crystal, system, functional, shortest Mo–Mo bond [Å], length of the longest molybdenum–molybdenum bond [Å], interatomic distance of the Mo-N bond (substrate to adsorbate) [Å]
clean Mo(110), "surface Mo atom (bonded to 10 Mo, and to N of the adsorbate; 0.2 Å above the adsorbate-free surface's top heavy atom; one of 3 alike) beside intact adsorbed ZrCp(NMe2)3, coverage 0.89 per nm²", r2SCAN+rVV10, 2.65, 3.23, 2.28